Computed values

## P migration toward the Si-terminated (10-12) face of TaSi2 from below, 1.0 P atoms/nm², from the lowest-energy site at a depth of 2.15–4.3 Å to the lowest-energy site within 2.15 Å below the surface
rev-vdW-DF2 results
remark: not checked against measurements; metastable, as a structure with a displaced host atom lies over 1 eV lower; a lower route may have been missed; the saddle leads to a state with a displaced host atom; not the effective barrier, as the route passes a lower minimum that would trap the atom
saddle-point energy relative to the initial site, ZPE not included: 0.17 eV

## S diffusion along the Σ13 (320)[001] symmetric tilt grain boundary in fcc Cu
DFT (r2SCAN) results
remark: this method missed its lab check
relative stability of substitutional S (energy above the lowest-energy S state there): 0.00 eV
ΔE(S_Cu–V_Cu) vs. the lowest-energy S configuration there: 0.18 eV
relative stability of the S interstitial/interstitialcy (energy above the lowest-energy S state there): 0.22 eV

## gas-phase dissociative ionization e⁻ + Sc(NEtMe)2(OH) → Sc(NEtMe)2 + OH⁺ + 2 e⁻
PBE0-D3(BJ)//ωB97X-D3(BJ) results
remark: not checked against measurements
0 K thermochemical limit for the reaction: 18.30 eV

## amorphous oxide of Ga and Zn in the atomic ratio 1:2, Zn atom (neighbours O at 1.87, 1.96, 2.05 and 2.07 Å; nearest metal Ga at 2.89 Å; 2.5 Å from the defect) at interstitial H (charge +1; as a hydroxyl; nearest metals Zn at 2.5 Å, Zn at 2.5 Å, Zn at 2.5 Å, Zn at 2.8 Å and Zn at 2.8 Å)
LAK on r²SCAN geometries results
remark: such values missed their lab check; a learned potential made the glass
⁶⁷Zn NMR quadrupolar coupling parameter C_Q: -28.9 MHz
ηQ: 0.04

## GaF3(01-12) at its fivefold site, reaction Ga(CO)* + CO(g) → Ga(CO)2* at a top Ga atom (originally bonded to 5 F), surface area of 2.01 nm² per cell
HSE06-D3(BJ)//r²SCAN+rVV10 results
remark: not checked against measurements; a state may be metastable
reaction energy for uptake of the ligand: 1.53 eV

## α-cristobalite SiO2(101) with 4.9 single silanols per nm², reaction O-GeMe3* + O3 → O-GeMe2(OOOMe)* (oxidant's insertion; following O-H* + GeMe4 → O-GeMe3* + CH4; the grafted Ge is bonded to one O of the surface), 1.63 nm² cell
r²SCAN+rVV10 results
remark: not checked against measurements
E_ads before reaction (negative = bound): -0.28 eV
overall reaction energy, from the separated reactants to the product: -2.53 eV
energy change from the separated reactants to the product, at the best site located: -2.86 eV

## polar orthorhombic HfO2 (space group 29) with a cation-site Ti fraction of 12.5%, uniform cation-plane-crossing switching path through Pbcm (oxygen crosses), (111) film, ε_biax = -2%, one quasirandom Hf28Ti4O64 cell
DFT (PBEsol) results
remark: not checked against measurements
switching barrier Eb: 119.2 meV per formula unit
E_reversed − E_initial (dopants fixed in place): -3.7 meV per formula unit
Psp (half the switching charge along c): 66.4 μC cm⁻²

## a shorted capacitor of polar (Pca21) ZrO2 (001) between Mo(110) electrodes, 10 cation planes thick, bcc Mo strained to fit the film, abrupt single-domain model, polarization counted from cubic fluorite, planes counted from the interface that the polarization points away from
r²SCAN+rVV10 results
remark: not checked against measurements
average cation Bader charge in cation layer 7: 2.68 e
average cation Bader charge in cation layer 8: 2.68 e
average cation Bader charge in cation layer 9: 2.67 e
average cation Bader charge in cation layer 10: 2.26 e

## amorphous oxide of In and Zn in the atomic ratio 1:2, Zn atom (with a share of the trapped electrons; neighbours O at 1.94, 1.98 and 2.02 Å; nearest metal Zn at 2.42 Å; 2.9 Å from the defect) at an O vacancy holding one H (charge -1; as H on metal; the missing O was bonded to 3 In and 2 Zn; nearest metals In at 1.8 Å, Zn at 2.1 Å, In at 2.3 Å, In at 2.8 Å and Zn at 2.9 Å)
DFT (r2SCAN) results
remark: a learned potential made the glass; it may ionize in a larger cell; metals trap two of the electrons, and in HSE06 such forms are almost never as stable as charge +1
additional s electron count in the atom's sphere compared with its defect-free value: 0.10

## tetragonal (P42/nmc) HfO2 with La on 3.12% of the cation sites, Y on 3.12% of the cation sites and compensating vacancies on 1.56% of the O sites, stress-free, one quasi-random Hf30LaYO63 cell
DFT (PBEsol) results
remark: the same calculation in r2SCAN+rVV10 missed its lab check; the tetragonal cell is distorted, and is tetragonal only on average
ΔE vs. Pca2_1: 19.1 meV per formula unit

## 4H-SiC (space group P63mc), Pd on Si's site, 4H polytype, hexagonal (h) Si site, charge +2, no free-carrier scattering, 1e20 defects/cm³
PBEsol (partly with r²SCAN force constants) + T-matrix and Boltzmann transport results
remark: the same calculation in r2SCAN missed its lab check on dopants that give free carriers; the defect's scattering is probably a little low; from a small supercell, whose images affect the defect strongly
mean defect-induced phonon scattering rate at 2 THz: 1.4 ns⁻¹
mean defect-induced phonon scattering rate at 3 THz: 21 ns⁻¹
mean defect-induced phonon scattering rate at 4 THz: 620 ns⁻¹
mean defect-induced phonon scattering rate at 6 THz: 66 ns⁻¹
mean defect-induced phonon scattering rate at 8 THz: 82 ns⁻¹
mean defect-induced phonon scattering rate at 12 THz: 110 ns⁻¹

## wurtzite AlN (space group P63mc), Ca on Al's site next to interstitial H, net spin 1 μB at charge -1 and 0 μB at charge -2
hybrid DFT (HSE06) results
remark: one charge is never the lowest (negative U); the pair isn't bound at some charges; such barriers missed their lab check, and real ones can be far lower
classical electron capture barrier at charge -1 from the configuration coordinate diagram: 0.34 eV
nonradiative electron capture barrier in the Marcus approximation, charge state -1 before capture: 0.47 eV
Marcus-theory energy barrier to hole capture, initial charge -2: 0.49 eV

## RuSi (ruthenium monosilicide) (space group Pm-3m), zinc atom occupying a ruthenium lattice site, chemical-potential range limited by precipitation of the pure elements or by vacancies forming spontaneously, without other compounds as competing phases
RPBE on r²SCAN geometries results
remark: not checked against measurements
Zn impurity formation energy in the Ru-rich limit, referenced to bulk Zn: 2.45 eV
Zn impurity formation energy in the Si-rich limit, referenced to bulk Zn: 1.98 eV

## O at an interstitial site near the interface between (1-100)-oriented 4H-SiC and its SiO2 overlayer, 4H-SiC side of interface 2, 0.0 Å deep, C_1Si_1 in the +1 state, Si_2 in the -2 state
hybrid DFT (HSE06) results
remark: one site in one model; this method missed its lab check
C-13 Fermi contact hyperfine constant A_iso of the most spin-polarized atom, charge state +1: 26.9 MHz

## cubic yttrium sesquioxide (space group Ia-3), zinc atom occupying an yttrium lattice site, Y site, CN = 6 (O), d_avg = 2.28 Å, M = 3 μB (q = +2), 2 μB (q = +1), metastable at q = +1
HISS results
remark: the same atoms are lower as another defect; the spin is unsure; the host itself traps this carrier about as well; this method missed its lab check
E(2+/1+) - E_VBM: 1.06 eV
E_CBM - E(2+/1+): 5.36 eV

## diamond-cubic germanium (space group Fd-3m), manganese at a substitutional site, neutral defect with 3 unpaired electrons, concentration 1 × 10²⁰ cm⁻³
HSE06 (partly with r²SCAN force constants) + T-matrix and Boltzmann transport results
remark: the same calculation in r2SCAN missed its lab check; leaves out scattering by the defect's spin or reorientation; from a small supercell, whose images affect the defect strongly
κL (300 K, boundary MFP 20 nm): 6.39 W/mK
κL (300 K, boundary MFP 100 nm): 11.4 W/mK
κL (300 K, boundary MFP 1000 nm): 17.5 W/mK

## amorphous multicomponent oxide with In, Ga and Zn cations in a mole ratio of 3:1:1, H atom (neighbours Zn at 1.68 Å (which has 3 O), In at 1.92 Å (5 O); nearest O at 2.70 and 2.81 Å) at an O vacancy holding one H (charge -1; as H on metal; the missing O was bonded to 2 In and 2 Zn; nearest metals Zn at 1.9 Å, In at 2.2 Å, In at 2.3 Å, Zn at 2.3 Å and Zn at 3.0 Å)
HSE06 on r²SCAN geometries results
remark: such values missed their lab check, which had only other elements; a learned potential made the glass; it may ionize in a larger cell; metals trap two of the electrons, and in HSE06 such forms are almost never as stable as charge +1
²H QCC (C_Q): 0.070 MHz
ηQ: 0.14

## 1L CdCl2 on 1L ZrSe2 in parallel orientation with AbC BcA registry, bottom-up stacking notation, uppercase anions, strained into a commensurate 1×1 cell
rev-vdW-DF2 results
remark: not checked against measurements; sensitive to the choice of valence shells
E − E(AbC AbC): 11.87 meV per unit cell
perpendicular distance between facing atomic planes of neighbouring layers: 3.104 Å

## amorphous InGaZnO4 (cooled at 270 K/ps), O atom (bonded to 1 Ga and 2 Zn; 3.74 Å from the defect) at interstitial H (charge -1; as a hydroxyl; nearest metals Zn at 2.3 Å, Zn at 2.4 Å, In at 3.0 Å, Ga at 3.0 Å and In at 3.0 Å)
HSE06 on r²SCAN geometries results
remark: such values missed their lab check; a learned potential made the glass; metals trap two of the electrons, and in HSE06 such forms are almost never as stable as charge +1
¹⁷O quadrupole coupling C_Q (eQV_zz/h): 5.44 MHz

## amorphous multicomponent oxide with In, Ga and Zn cations in a mole ratio of 1:2:1, O atom (neighbours Ga at 1.82 Å (which has 4 O), Ga at 1.85 Å (4 O), In at 2.30 Å (4 O); 3.62 Å from the defect) at an O vacancy (charge 0; the missing O was bonded to 1 In and 3 Ga; nearest metals Ga at 1.4 Å, In at 2.0 Å, Ga at 2.3 Å, Ga at 2.6 Å and Ga at 3.5 Å)
r²SCAN ΔSCF results
remark: not checked against measurements; a learned potential made the glass
O 1s chemical shift in binding energy, referenced to the average of all O sites in the defect-free film: -0.15 eV

## wet-etch step in which aqueous OH⁻ and N(CH3)4⁺ together break the Si-Ge bond of the SiGe model SiH(GeH3)(OH)-GeH3, 3 additional explicit water molecules, 1 M preassociated etchant, associative pathway
ωB97M-V/SMD//B3LYP-D4 results
remark: this method missed its lab check; ωB97M-V's barriers for Ge and SiGe are far above those from measured etch rates
effective activation Gibbs energy at 25 °C (maximum rise above the lowest preceding minimum, reactants included): 59.5 kJ mol⁻¹
log10 of the Eyring rate constant per bond (s⁻¹) at 25 °C and 1 M preassociated etchant: 2.4

## atomic I adsorbed on Ru(0001) precovered with 5.9 Cl per nm², 1.02 nm² cell
RPBE//rev-vdW-DF2 results
remark: the same calculation in rev-vdW-DF2 missed its lab check on clean surfaces
energy of adsorption (negative = exothermic): -2.27 eV
shift in adsorption energy vs. the clean surface (positive if weaker): 0.70 eV

## SnF4 bulk (space group I4/mmm), etch reaction SnF4(s) + 2 H2O(g) → SnF2(OH)2(g) + 2 HF(g)
ωB97M-V//r²SCAN+rVV10 results
remark: only r2SCAN+rVV10 has a lab check's verdict
net reaction energy per atom removed: 2.38 eV

## CH2CHCCH/Ti5Si3(0001) with mixed Si/Ti termination
rev-vdW-DF2 results
remark: this method missed its lab check; the program warned about an electronic state
energy of adsorption (negative = exothermic): -4.69 eV
reaction energy of formation from gaseous CH4 and gaseous H2: 2.21 eV